DFT results

HF adsorbed on Si-terminated C54-TiSi2(111) by detailed balance with unit sticking on optB88-vdW//rev-vdW-DF2 (remark: the same calculation in rev-vdW-DF2 missed its lab check on binding energies) => log10 of the desorption rate constant in s⁻¹ at 200 °C 11.7, log10 of the desorption rate constant in s⁻¹ at 300 °C 12.0, log10 of the desorption rate constant in s⁻¹ at 400 °C 12.1
BCl3 on Rh(211) by detailed balance with unit sticking on r2SCAN+rVV10//rev-vdW-DF2 (remark: the same calculation in rev-vdW-DF2 missed its lab check on binding energies; the slab's lower magnetic state isn't used) => log10 of the desorption rate constant in s⁻¹ at 200 °C -6.1, log10 of the desorption rate constant in s⁻¹ at 300 °C -2.3, log10 of the desorption rate constant in s⁻¹ at 400 °C 0.4
SiO adsorbed on Mo(110) by detailed balance with unit sticking on r2SCAN+rVV10//rev-vdW-DF2 (remark: the same calculation in rev-vdW-DF2 missed its lab check on binding energies) => log10 of the desorption rate constant in s⁻¹ at 200 °C -23.3, log10 of the desorption rate constant in s⁻¹ at 300 °C -16.4, log10 of the desorption rate constant in s⁻¹ at 400 °C -11.6
Co(iPr-dad)2 adsorbed on Si-terminated CoSi2(111), iPr-dad: 1,4-diisopropyl-1,4-diazabutadiene by detailed balance with unit sticking on optB88-vdW//rev-vdW-DF2 (remark: the same calculation in rev-vdW-DF2 missed its lab check on binding energies) => log10 of the desorption rate constant in s⁻¹ at 200 °C 3.2, log10 of the desorption rate constant in s⁻¹ at 300 °C 6.2, log10 of the desorption rate constant in s⁻¹ at 400 °C 8.2
NHNH/TiN(100) with mixed N/Ti termination by detailed balance with unit sticking on r2SCAN+rVV10//rev-vdW-DF2 (remark: the same calculation in rev-vdW-DF2 missed its lab check on binding energies) => log10 of the desorption rate constant in s⁻¹ at 200 °C -6.7, log10 of the desorption rate constant in s⁻¹ at 300 °C -2.6, log10 of the desorption rate constant in s⁻¹ at 400 °C 0.2
SiHF3 surface species on an MoSi2(112) slab (tetragonal, Si-terminated) by detailed balance with unit sticking on rev-vdW-DF2 (remark: this method missed its lab check on binding energies) => log10 of the desorption rate constant in s⁻¹ at 200 °C 13.1, log10 of the desorption rate constant in s⁻¹ at 300 °C 13.4, log10 of the desorption rate constant in s⁻¹ at 400 °C 13.5
TaCp(CO)4 adsorbed on Si-terminated TaSi2(10-12) by detailed balance with unit sticking on rev-vdW-DF2 (remark: this method missed its lab check on binding energies; the surface itself rearranges) => log10 of the desorption rate constant in s⁻¹ at 200 °C 7.5, log10 of the desorption rate constant in s⁻¹ at 300 °C 9.6, log10 of the desorption rate constant in s⁻¹ at 400 °C 11.1
Ru(0001) with adsorbed cyclo-C(CH2)CHCHCHCH by detailed balance with unit sticking on RPBE//rev-vdW-DF2 (remark: the same calculation in rev-vdW-DF2 missed its lab check on binding energies) => log10 of the desorption rate constant in s⁻¹ at 200 °C -3.1, log10 of the desorption rate constant in s⁻¹ at 300 °C 0.6, log10 of the desorption rate constant in s⁻¹ at 400 °C 3.2
SiH2Br2 adsorbed on Si-terminated HfSi(210) (axes b < c < a) by detailed balance with unit sticking on optB88-vdW//rev-vdW-DF2 (remark: the same calculation in rev-vdW-DF2 missed its lab check on binding energies; some starts fell apart, so it may be short-lived) => log10 of the desorption rate constant in s⁻¹ at 200 °C -4.0, log10 of the desorption rate constant in s⁻¹ at 300 °C -0.4, log10 of the desorption rate constant in s⁻¹ at 400 °C 2.1
AlH2Br adsorbed on the Al-terminated (110) surface of γ-TiAl by detailed balance with unit sticking on optB88-vdW//rev-vdW-DF2 (remark: the same calculation in rev-vdW-DF2 missed its lab check on binding energies; a bond is so stretched that an adsorbate may be little more than its pieces) => log10 of the desorption rate constant in s⁻¹ at 200 °C -4.3, log10 of the desorption rate constant in s⁻¹ at 300 °C -0.6, log10 of the desorption rate constant in s⁻¹ at 400 °C 2.0
RhCl3/RhAl(110) with mixed Al/Rh termination by detailed balance with unit sticking on RPBE//rev-vdW-DF2 (remark: the same calculation in rev-vdW-DF2 missed its lab check on binding energies; some starts fell apart, so it may be short-lived) => log10 of the desorption rate constant in s⁻¹ at 200 °C -13.3, log10 of the desorption rate constant in s⁻¹ at 300 °C -7.9, log10 of the desorption rate constant in s⁻¹ at 400 °C -4.2
SiHF3 on the Ni/Si-terminated NiSi(010) surface (b < a < c setting) by detailed balance with unit sticking on r2SCAN+rVV10//rev-vdW-DF2 (remark: the same calculation in rev-vdW-DF2 missed its lab check on binding energies; some starts fell apart, so it may be short-lived) => log10 of the desorption rate constant in s⁻¹ at 200 °C 10.1, log10 of the desorption rate constant in s⁻¹ at 300 °C 11.1, log10 of the desorption rate constant in s⁻¹ at 400 °C 11.8
C2H4 on Ir(111) by detailed balance with unit sticking on optB88-vdW//rev-vdW-DF2 (remark: the same calculation in rev-vdW-DF2 missed its lab check on binding energies) => log10 of the desorption rate constant in s⁻¹ at 200 °C 3.1, log10 of the desorption rate constant in s⁻¹ at 300 °C 5.5, log10 of the desorption rate constant in s⁻¹ at 400 °C 7.1
CH3C(CH2)CH3 adsorbed on Cu(111) by detailed balance with unit sticking on rev-vdW-DF2 (remark: this method missed its lab check on binding energies) => log10 of the desorption rate constant in s⁻¹ at 200 °C 10.9, log10 of the desorption rate constant in s⁻¹ at 300 °C 11.7, log10 of the desorption rate constant in s⁻¹ at 400 °C 12.2
C6H6 on W(110) by detailed balance with unit sticking on optB88-vdW//rev-vdW-DF2 (remark: the same calculation in rev-vdW-DF2 missed its lab check on binding energies) => log10 of the desorption rate constant in s⁻¹ at 200 °C -7.8, log10 of the desorption rate constant in s⁻¹ at 300 °C -3.5, log10 of the desorption rate constant in s⁻¹ at 400 °C -0.6
Al(N(CH3)2)2(Me-amd)/NiAl(110) (Al/Ni-terminated), Me-amd: N,N'-dimethylacetamidinate by detailed balance with unit sticking on r2SCAN+rVV10//rev-vdW-DF2 (remark: the same calculation in rev-vdW-DF2 missed its lab check on binding energies) => log10 of the desorption rate constant in s⁻¹ at 200 °C -2.4, log10 of the desorption rate constant in s⁻¹ at 300 °C 2.1, log10 of the desorption rate constant in s⁻¹ at 400 °C 5.2